{"formula": "molybdenum phosphide", "sg": "P-6m2, no. 187", "case": "unsupported 1.11-nm-thick nanosheet with (0001) faces, made, thickness 7 atomic layers, two Mo-terminated surfaces, plus an ordered top-side N adlayer, areal density 5.5 at./nm²", "xc": "DFT-r2SCAN", "DOS(EF) normalised by the number of atoms in the conductor [states/(eV atom)]": 0.642}
{"formula": "cleavage of free HfCl3(OAc)⁺ into HfCl2(OAc) and Cl with the charge retained on the Cl fragment", "xc": "ωB97M-V//ωB97X-D3(BJ)", "remark": "not checked against measurements", "ΔE_diss(0 K) [eV]": 7.85}